DFT results

Formula, Space group, Theory, Result
N7 Nb2 Ti4, P-3m1, r2SCAN meta-GGA, density 6.14 g/cc; energy relative to competing phases 175 meV/atom; crystal binding energy relative to isolated atoms 6.50 eV/atom; total DOS at the Fermi energy 0.34 per eV per atom
PtZn, F-43m, r2SCAN+rVV10, density 10.07 g/cc; energy relative to competing phases 1061 meV/atom; crystal binding energy relative to isolated atoms 3.47 eV/atom; total DOS at the Fermi energy 0.19 per eV per atom
Gd2FeSbO7, Imma, r2SCAN+U, density 7.30 g/cc; energy relative to competing phases -7 meV/atom
Cl8 In2 Mg3, P6_3/mmc, r2SCAN+rVV10, density 2.83 g/cc; energy relative to competing phases 45 meV/atom; crystal binding energy relative to isolated atoms 3.44 eV/atom